V7Cr6 [R-3m], +4.5% biaxial strain in the (0001) plane
functional: r2SCAN
mean atomic volume: 13 Å³/atom

AlGaNb2O8 [Cm], -0.5% uniaxial strain along [001]
functional: r2SCAN
theoretical lowest direct band-gap energy E_dir: 4.234 eV